Simulation summary

TmRuGe (Pnma), (001) slab, Tm termination above Ge; r2SCAN meta-GGA; outer atoms move out from slab middle (Tm): -0.18 Å
C₈H₁₄ClGaN₆S₂ (P1̄), small electron polaron; r2SCAN+rVV10 (remark: the carrier may be free); trapping energy: 0.16 eV; level below conduction band: 0.47 eV; distortion energy: 0.31 eV
Gd₂Mo₂C₃ (C2/m), (311̄) slab, Mo termination above Gd₂C₃; r2SCAN meta-GGA; outer atoms move out from slab middle (Mo): -0.26 Å
Y4Si2O7S3 (I41/amd), S on Si's site, in the growth that favours it most; r2SCAN with HSE06 band edges (remark: further charges may be stable); formation energy with Fermi level in mid gap: 3.88 eV